Computed values

We ran r²SCAN+rVV10 on the TiN/o-Hf0.5Zr0.5O2/TiN stack in short circuit ((001)-oriented Pca2_1 film, N-terminated (111) electrodes) (8 cation planes thick, ordered alloy, rock-salt TiN strained to fit the film, abrupt single-domain model, polarization counted from cubic fluorite, with 1 O added for each outermost cation at its top interface, polarized toward the top interface, at the interface that the polarization points toward) (remark: not checked against measurements; an electrode reconstructed; the film reconstructed here) and found that its density of atomic contacts across the interface between film-side Hf and electrode-side Ti is 8.8 per nm², its d_min(Hf_film–Ti_electrode) is 3.14 angstrom, its average length of interfacial contacts between Hf atoms of the film and Ti atoms of the electrode is 3.45 angstrom, its density of atomic contacts across the interface between film-side Zr and electrode-side Ti is 8.8 per nm², its d_min(Zr_film–Ti_electrode) is 3.26 angstrom and its average length of interfacial contacts between Zr atoms of the film and Ti atoms of the electrode is 3.47 angstrom.